{"formula": "low-density amorphous InGaZnO4 (5.24 g/cm³)", "case": "O atom (bonded to 1 In, 1 Ga and 1 Zn; 3.45 Å from the defect) at interstitial H (charge +1; as a hydroxyl; nearest metals In at 2.4 Å, In at 2.6 Å, Ga at 2.9 Å, Ga at 3.0 Å and Zn at 3.2 Å)", "xc": "r2SCAN", "remark": "not checked against measurements; a learned potential made the glass; without the cell's charged background, about 0.2 eV higher per unit of positive charge; with the core hole its sign may differ", "initial-state contribution to the O 1s binding energy shift from the average over O atoms in the defect-free film [eV]": 0.01, "initial-state oxygen 1s core-electron binding energy minus that of the same atom without the defect [eV]": 0.14}